crystal, symmetry, case, functional, result, measured
In2Ga2P3As, "R3m, #160", "(11-20) surface, 6.1 Å thick layer", HSE, calculated E_g^dir 1.342 eV, -
Mn3Ge, Pm-3m, -, revPBE, magnetic moment per atom 1.28 μB per atom, "Mn3Ge (D0_22, I4/mmm): saturation moment per atom 0.23 μB (298 K, composition Mn3.4Ge)"
Al2GaBAs4, "P-42m, #111", -, PET-MAD-S 1.6 (machine-learned potential), B_0 78 GPa, -
β-ZrSi, Cmcm, "(110) surface, 13.9 Å film", GGA-PBEsol, mean nearest-neighbour distance 2.559 angstrom; film thickness measured between the outermost atomic centers 12.47 angstrom; closest atom–atom distance 2.418 angstrom, -